DFT results

[r2SCAN+rVV10] Y₂Mn₂CoRuGe₄ (C222): N(E) within ~0.2 eV of EF = 0.469 states/eV per atom, spin polarisation of the electronic states near the Fermi level = 3.13 %, largest on-site spin moment = 3.360 μ_B
[WC] MnGaSn (I4mm), on the lattice of MnAlSn (remark: doubtful: the gap is so narrow that the bands may be crossed or inverted): computed direct band gap = 0.361 eV
[PBEsol] LaIrGe2Sn (I4mm): elastic stiffness constant C33 = 162.7 GPa, elastic stiffness constant C44 = 30.32 GPa, polycrystalline Poisson's ratio ν (Hill average) = 0.337, polycrystalline longitudinal elastic wave velocity vl = 4.148 km/s, shear sound speed (polycrystalline) = 2.058 km/s, elastic Debye temperature θD = 248.1 K
[PBEsol] BaSrTiTe₂Se₂ (P2₁): ΔHf = -1.4 eV per atom
[PBEsol] CuAu-ordered copper gallium telluride (remark: without LO-TO splitting): highest Γ-point phonon frequency = 220 cm^-1
[HSE06] AgIn2PSe2 (I-4m2): lowest zone-centre optic mode frequency (negative when imaginary) = 35.73 cm^-1
[r²SCAN] MgZn3SeTe3 (R3m): electron band mass = 0.13 m0
[PBEsol] Sc₄S₃O₃ (C2): mean distance between the scandium site and the 6 closest atoms = 2.335 Å
[r2SCAN+SOC] SrYAl4 (F-43m): cell volume per atom = 22 Å³/atom
[rMS-RPBEl] PtZn₂ (I4/mmm), on the lattice of PtAu2 (remark: doubtful): average Fermi velocity = 8.347 10⁵ m/s
[B3LYP] ScInAl2N4 (R-3m), -3.6% biaxial strain in the (0001) plane, other dimensions held: computed bandgap = 2.9 eV
[HISS] InBY4Sb6 (Cm): cell volume per atom = 33 Å³/atom
[r2SCAN+rVV10] CS₂ (carbon disulfide) (R3̄c): computed bandgap = 3.1 eV
[PBEsol] Rb₂CrBr₄ (I4/mmm): elastic stiffness constant C13 = 10.34 GPa, elastic stiffness constant C33 = 36.48 GPa, elastic stiffness constant C44 = 4.18 GPa, largest on-site spin moment = 3.635 μ_B, polycrystalline Poisson's ratio ν (Hill average) = 0.322, polycrystalline longitudinal elastic wave velocity vl = 2.771 km/s
[r²SCAN] K₂Mg₂Si₂O₇ (P3̄1m), at 3 GPa: cell volume per atom = 11 Å³/atom
[PBEsol] Y₂PtSi (Amm2): compression modulus = 100 GPa